DFT results

Calculations on the reaction Si2H5* + H* → SiH2* + SiH4(g) (elimination from an adsorbed fragment; the group's SiH3 leaves with the other site's H) at neighbouring atoms of two dimers in one row (Si-Si2H5 and Si-H) on Si(001)-(2×1):H surface, apart from the reacting sites (2.36 nm² cell) with r2SCAN+rVV10 yield a d(Si–H) at the TS (bond formed) of 1.53 angstrom, a d(Si–Si) at the TS (bond cleaved) of 2.93 angstrom, a R(Si-H) in the transition-state geometry, bond broken of 2.35 angstrom and a lower bound on the imaginary mode frequency at the first-order saddle point of 341 cm⁻¹.

With HSE06 on r2SCAN geometries, we obtain for an O atom (bonded to 1 In, 1 Ga and 2 Zn at 1.90 to 2.16 Å) in In-Ga-Zn oxide (amorphous, 3:1:1 metal atomic ratio) (defect-free, quenched sample 1) (remark: such values missed their lab check; a learned potential made the glass) a C_Q(¹⁷O) of 1.58 MHz.

With PBEsol ΔSCF on HSE06 geometries, we obtain for a Si atom (bonded to 4 O at 1.59 to 1.64 Å; 2.0 Å into the amorphous SiO2 from the SiO2/HfO2 interface nearest the channel's upper face) in a stack of HfO2/SiO2 on Si(001) (model 2) (remark: atoms' shifts narrowly missed their lab check; one small model of the interface; the frozen core made Si's shifts 12% too large in test molecules; includes this model's interface dipole) a Si 2p binding energy shift relative to the average inside the Si layer of 3.99 eV, a Si 2p binding-energy shift in the initial-state approximation, referenced to the mean line inside the silicon of 1.88 eV and an electronic relaxation contribution to the Si 2p BE shift from the average over interior atoms of the silicon layer of 2.11 eV.

With CCSD(T)//ωB97X-D3(BJ), we obtain for gaseous Ti(OMe)3 (name: trimethoxotitanium) (remark: not checked against measurements; more diffuse functions might bind the anion more) an adiabatic electron affinity of 0.12 eV and a negative-ion vertical detachment energy of 0.24 eV.